Calculated properties

NbRhSb (F4̄3m); PBEsol+SOC; net magnetic moment μ: 0.00 μ_B/atom
Nb7Au (P4/mmm); r2SCAN meta-GGA; lattice parameter a: 6.520 angstrom; lattice parameter c: 3.370 angstrom; calculated density: 9.824 g cm⁻³; mean distance to the closest neighbouring atom: 2.834 angstrom; minimum distance from Au to its nearest neighbors: 2.897 angstrom; longest Au bond length in the first coordination shell: 3.370 angstrom
Pb₃TeSe₈ (R3̄m); r2SCAN-L (remark: doubtful: it includes the strain energy of another functional's geometry); formation energy from the elements: -0.09 eV per atom
TiWCoPt (Pmmm); r2SCAN meta-GGA; density of states within about 0.4 eV of the Fermi energy: 0.812 states/eV per atom